{"formula": "bare Co(0001)", "case": "ordered monolayer of the phosphonic acid C2H7O3P (R-PO(OH)2 → RPO3H* + ½ H2, R = ethyl), 3.17 molecules per nm², 1 per cell", "xc": "BEEF-vdW on rev-vdW-DF2 geometries", "remark": "not checked against measurements", "grafting energy per molecule from the vapour onto the ungrafted surface (favourable when negative) [eV]": -1.29, "bare-substrate work function [eV]": 5.14}
{"formula": "pristine (-111) facet of monoclinic-phase ZrO2", "case": "ordered monolayer of the carboxylic acid C5H10O2 (R-COOH → RCOO* + H*, R = butyl, H* on a surface anion), 4.51 molecules per square nanometre, with 2 in the computational cell", "xc": "BEEF-vdW on rev-vdW-DF2 geometries", "remark": "not checked against measurements", "grafting energy per molecule from the vapour onto the ungrafted surface (favourable when negative) [eV]": -1.68}
{"formula": "hydroxylated α-Al2O3(0001), with 15.3 bridging OH per nm²", "case": "ordered monolayer of the aminosilane C10H17NSi (O-H* + R-SiMe2(NMe2) → O-SiMe2R* + HNMe2, R = phenyl), 3.41 molecules per nm², 2 per cell", "xc": "rev-vdW-DF2", "remark": "not checked against measurements; includes a rearrangement of the surface", "grafting energy per molecule from the vapour onto the ungrafted surface (favourable when negative) [eV]": 0.75, "reaction energy per unit area relative to the uncoated surface and gas-phase molecules (negative = favorable) [eV/nm²]": 2.6}
{"formula": "bare W(110)", "case": "ordered monolayer of the carboxylic acid C11H5F17O2 (R-COOH → RCOO* + ½ H2, R = 1H,1H,2H,2H-perfluorodecyl), 2.36 molecules per nm², 1 per cell", "xc": "r2SCAN+rVV10 on rev-vdW-DF2 geometries", "remark": "not checked against measurements", "grafting energy per molecule from the vapour onto the ungrafted surface (favourable when negative) [eV]": -3.06, "bare-substrate work function [eV]": 5.01}
{"formula": "clean silver (111) surface", "case": "ordered monolayer of the thiol C8H18S (R-SH → RS* + ½ H2, R = octyl), 3.97 molecules per square nanometre, with 2 in the computational cell", "xc": "rev-vdW-DF2", "remark": "not checked against measurements; without the metal adatoms that real thiolates bind", "grafting energy per molecule from the vapour onto the ungrafted surface (favourable when negative) [eV]": -1.28, "reaction energy per unit area relative to the uncoated surface and gas-phase molecules (negative = favorable) [eV/nm²]": -5.1}
{"formula": "clean gold (111) surface", "case": "ordered monolayer of the carboxylic acid C5H10O2 (R-COOH → RCOO* + ½ H2, R = butyl), 5.49 molecules per square nanometre, with 2 in the computational cell", "xc": "optB88-vdW on rev-vdW-DF2 geometries", "remark": "not checked against measurements; without the herringbone reconstruction", "grafting energy per molecule from the vapour onto the ungrafted surface (favourable when negative) [eV]": -0.26}
{"formula": "H-passivated Si(100)-2×1 surface with H–Si–Si–H dimers", "case": "ordered monolayer of the alkene C14H25F3 (Si-H* + R-CH=CH2 → Si-CH2CH2R*, R = 12,12,12-trifluorododecyl), 3.38 molecules per square nanometre, with 2 in the computational cell", "xc": "optB88-vdW on rev-vdW-DF2 geometries", "remark": "not checked against measurements", "grafting energy per molecule from the vapour onto the ungrafted surface (favourable when negative) [eV]": -2.81}
{"formula": "bare Cu(100)", "case": "ordered monolayer of the carboxylic acid C11H5F17O2 (R-COOH → RCOO* + ½ H2, R = 1H,1H,2H,2H-perfluorodecyl), 2.25 molecules per nm², 1 per cell", "xc": "optB88-vdW on rev-vdW-DF2 geometries", "remark": "not checked against measurements", "grafting energy per molecule from the vapour onto the ungrafted surface (favourable when negative) [eV]": -2.02}
{"formula": "bare rutile SnO2(110)", "case": "ordered monolayer of the thiol C8H18S (R-SH → RS* + H*, R = octyl, H* on a surface anion), 4.66 molecules per square nanometre, with 2 in the computational cell", "xc": "BEEF-vdW on rev-vdW-DF2 geometries", "remark": "not checked against measurements; sensitive to the slab's thickness; the slab's gap closes, so charge may pass between its sides", "grafting energy per molecule from the vapour onto the ungrafted surface (favourable when negative) [eV]": -1.33}
{"formula": "pristine (001) facet of monoclinic-phase WO3", "case": "ordered monolayer of the amine C12H27N (R-NH2 → RNH2*, R = dodecyl), 1.84 molecules per square nanometre, with 1 in the computational cell", "xc": "optB88-vdW on rev-vdW-DF2 geometries", "remark": "not checked against measurements", "grafting energy per molecule from the vapour onto the ungrafted surface (favourable when negative) [eV]": -2.83}
{"formula": "bare rutile TiO2(110)", "case": "ordered monolayer of the phosphonic acid C8H19O3P (R-PO(OH)2 → RPO3H* + H*, R = octyl, H* on a surface anion), 3.49 molecules per nm², 2 per cell", "xc": "r2SCAN+rVV10 on rev-vdW-DF2 geometries", "remark": "not checked against measurements; sensitive to the slab's thickness; protons moved, so the layer isn't quite the equation's product", "grafting energy per molecule from the vapour onto the ungrafted surface (favourable when negative) [eV]": -3.20}
{"formula": "clean ruthenium (0001) surface", "case": "ordered monolayer of the sulfonic acid C4H10O3S (R-SO3H → RSO3* + ½ H2, R = butyl), 4.54 molecules per square nanometre, with 2 in the computational cell", "xc": "rev-vdW-DF2", "remark": "not checked against measurements", "grafting energy per molecule from the vapour onto the ungrafted surface (favourable when negative) [eV]": -2.07, "reaction energy per unit area relative to the uncoated surface and gas-phase molecules (negative = favorable) [eV/nm²]": -9.4, "bare-substrate work function [eV]": 5.34}
{"formula": "bare (100) surface of TiN", "case": "ordered monolayer of the phosphonic acid C4H11O3P (R-PO(OH)2 → RPO3H* + ½ H2, R = butyl), 3.2 molecules per square nanometre, with 2 in the computational cell", "xc": "r2SCAN+rVV10 on rev-vdW-DF2 geometries", "remark": "not checked against measurements", "grafting energy per molecule from the vapour onto the ungrafted surface (favourable when negative) [eV]": -3.65, "bare-substrate work function [eV]": 2.79}
{"formula": "bare (111) surface of Cu2O", "case": "ordered monolayer of the amine C10H6F17N (R-NH2 → RNH2*, R = 1H,1H,2H,2H-perfluorodecyl), 3.23 molecules per square nanometre, with 1 in the computational cell", "xc": "r2SCAN+rVV10 on rev-vdW-DF2 geometries", "remark": "not checked against measurements; a non-stoichiometric surface may be more stable; includes a rearrangement of the surface", "grafting energy per molecule from the vapour onto the ungrafted surface (favourable when negative) [eV]": -2.57}
{"formula": "clean molybdenum (110) surface", "case": "ordered monolayer of the phosphonic acid C11H25O3P (R-PO(OH)2 → RPO3H* + ½ H2, R = undecyl), 4.77 molecules per square nanometre, with 1 in the computational cell", "xc": "r2SCAN+rVV10 on rev-vdW-DF2 geometries", "remark": "not checked against measurements", "grafting energy per molecule from the vapour onto the ungrafted surface (favourable when negative) [eV]": -3.94, "bare-substrate work function [eV]": 4.76}
{"formula": "bare monoclinic HfO2(-111)", "case": "ordered monolayer of the carboxylic acid C7H6O2 (R-COOH → RCOO* + H*, R = phenyl, H* on a surface anion), 4.58 molecules per nm², 2 per cell", "xc": "optB88-vdW on rev-vdW-DF2 geometries", "remark": "not checked against measurements", "grafting energy per molecule from the vapour onto the ungrafted surface (favourable when negative) [eV]": -2.61}
{"formula": "SiO2(0001) (α-quartz, 9.7 geminal SiOH/nm²)", "case": "ordered monolayer of the silanetriol C8H20O3Si (O-H* + R-Si(OH)3 → O-Si(OH)2R* + H2O, R = octyl), 3.25 molecules per square nanometre, with 2 in the computational cell", "xc": "BEEF-vdW on rev-vdW-DF2 geometries", "remark": "not checked against measurements; the silanes aren't cross-linked", "grafting energy per molecule from the vapour onto the ungrafted surface (favourable when negative) [eV]": -0.73}